Calculated properties

When L12 Fe3Pt [Pm-3m] is calculated with EAM (force field), the shear modulus (Hill average) is 36.02 GPa, the Young's modulus (Hill average) is 100.5 GPa, the elastic constant C11 is 170.1 GPa, the elastic constant C12 is 153.4 GPa, the elastic constant C44 is 84.19 GPa and the Poisson's ratio (Hill average) is 0.395.
We ran GGA-PBE on MnRuO3 [R3c] (ε_biax = +1% in the (0001) plane) and found that its lattice constant a is 5.057 Å, its lattice constant c is 14.10 Å, its density is 6.506 g/cm³, its mean distance to the nearest neighbour is 1.970 Å, its shortest distance from O to its first shell of neighbours is 1.951 Å and its longest distance from O to its first shell of neighbours is 2.115 Å.
We ran GGA-PBEsol on LaAsP2 [C2/m] and found that its lattice constant a is 9.082 Å, its lattice constant b is 7.291 Å, its lattice constant c is 5.385 Å, its density is 5.559 g/cm³, its mean distance to the nearest neighbour is 2.491 Å and its β of the conventional cell is 112.4 °.
We ran HSE06@PBE on ordered Sn0.2Si0.8C [P3m1] (+4.5% uniaxial strain parallel to [11-20]) and found that its calculated smallest direct gap is 3.440 eV.
When bcc Ta is calculated with LDA, the bulk modulus is 223 GPa. In experiments on it, the bulk modulus is 200 GPa (300 K).
When an atomically thin sheet of Sb2Se2Te (in-plane εxx = εyy = +0.75%) is calculated with MACE-MPA-0 (machine-learned potential), the energy relative to the unstrained cell is 0.700 meV/atom and the mean in-plane stress, positive in tension is 0.486 N/m.
We ran HSEsol on a sheet of SnPtS2Se2 (+1.2% biaxial strain in its plane) and found that its calculated band gap is 1.76 eV.
When AgIn2 [R-3m] is calculated with GGA-PBE, the density of states within about 0.2 eV of the Fermi level is 0.399 states/eV per atom, the mean Fermi velocity is 10.84 10⁵ m/s, the Drude plasma energy (mean over directions) is 8.869 eV, the Drude plasma energy (in the basal plane) is 9.031 eV, the Drude plasma energy (along c) is 8.536 eV and the resistivity times mean free path, ρλ (mean over directions) is 8.454 10⁻¹⁶ Ω m².
We ran PBE+D3(BJ) on demicheleite-(I) (BiSI) and found that its mean electron effective mass is 0.32 electron masses.
We ran GGA-PBEsol on SrPbZrTiO6 [Pmm2] and found that its lowest optical phonon at the zone centre (negative if imaginary) is 30.74 cm⁻¹.
When YLuO3 [Pm-3m] is calculated with MACE-MPA-0 (machine-learned potential), the volume is 14.8 Å³ per atom.
We ran GGA-PBE on GaAl5PSb4As [Pm] (ε_biax = -0.75% in the (100) plane) and found that its longest distance from Al to its first shell of neighbours is 2.705 Å and its strain normal to the (100) plane is 0.483 %.
When LiMnSeTe [Cm] is calculated with GGA-PBEsol, the net magnetic moment is 0.00 μB per atom.
We ran HSE06@PBE on CaAl2HfO6 [P4/mmm] and found that its calculated band gap is 4.01 eV.
We ran GGA-PBE on Ca3SiSe [P3m1] (remark: without LO-TO splitting) and found that its highest zone-center phonon frequency is 321 cm⁻¹.
When Ti3V2CN4 [R-3m] (+2.4% uniaxial strain parallel to [11-20]) is calculated with revPBE, the density of states within about 0.2 eV of the Fermi level is 0.501 states/eV per atom.